{"compound": "polar orthorhombic (Pca21) Hf₀.₅Zr₀.₅O₂ with Al on 6.25% of the cation sites and F on 3.12% of the anion sites", "system": "fully relaxed Hf₁₅Zr₁₅Al₂O₆₂F₂ supercell, one special quasi-random structure", "method": "r2SCAN+rVV10", "remark": "not checked against measurements", "theoretical band-gap energy (counting any defect levels) [eV]": 4.61}
{"compound": "m-zirconia", "system": "point defect S_O, charge +3, spin 1/2, on the O site with 3 Zr at a mean 2.09 Å, about C1 symmetry, nucleus: O with 3 Zr at 2.06 to 2.17 Å, 2.54 Å from the atom with the most spin", "method": "PBEsol on HSE06 geometries", "remark": "this charge is never the stable one", "isotropic hyperfine parameter a for ¹⁷O [MHz]": -11.0, "A_dip(¹⁷O) (A∥ = A_iso + 2A_dip) [MHz]": -14.5, "eQV_zz/h at the ¹⁷O nucleus [MHz]": -1.29, "∫(ρ↑ − ρ↓) dV over the atom's Voronoi cell [electrons]": 0.094}